α-GaN, defect pair of a substitutional Al impurity at the Ga site and a substitutional Ge impurity at the Ga site, charge +1 by r2SCAN (remark: such values missed their lab check) → defect-induced change in the 1s binding energy of one nitrogen atom 1.1 Å from the center of the defect (initial-state model, relative to the perfect crystal) 0.81 eV, defect-induced change in the 1s binding energy of one nitrogen atom 2.1 Å from the center of the defect (initial-state model, relative to the perfect crystal) 0.20 eV, average change in nitrogen 1s binding energy from its perfect-crystal value for 2 atoms 2.5 Å from the defect center (initial-state approximation) 0.93 eV, average change in nitrogen 1s binding energy from its perfect-crystal value for 2 atoms 3.0 Å from the defect center (initial-state approximation) 0.14 eV, defect-induced change in the 1s binding energy of one nitrogen atom 3.3 Å from the center of the defect (initial-state model, relative to the perfect crystal) 0.93 eV
wurtzite AlN (P63mc), defect pair of a substitutional C impurity at the N site and a substitutional Sc impurity at the Al site, charge +3 by r2SCAN (remark: such values missed their lab check; an unsure alignment) → initial-state N 1s ΔBE referenced to the defect-free host (1 atom, distance to defect center 3.4 Å, algebraic minimum over 2 nonequivalent sites at that distance) 1.17 eV, N 1s BE(defective) − BE(pristine), initial state only, single atom, higher-valued of 2 kinds of site at 3.4 Å from the defect centre 1.66 eV, defect-induced change in the 1s binding energy of one nitrogen atom 3.5 Å from the center of the defect (initial-state model, relative to the perfect crystal) 1.09 eV, defect-induced change in the 1s binding energy of one nitrogen atom 4.8 Å from the center of the defect (initial-state model, relative to the perfect crystal) 2.04 eV
h-BN (P63/mmc), defect pair of a substitutional Al impurity at the B site and a B-on-N antisite defect, at the measured lattice, charge +2 by r2SCAN (remark: such values missed their lab check) → defect-induced change in the 1s binding energy of one nitrogen atom 3.4 Å from the center of the defect (initial-state model, relative to the perfect crystal) 1.27 eV